First-principles data

Q: What does LDA give for Au₂P₂SeS₃ [P1] (remark: doubtful: it includes the strain energy of another functional's geometry)?
A: The formation energy referenced to the Cm phases of AuPS₂ and AuPSe₂ is 10.84 meV/atom.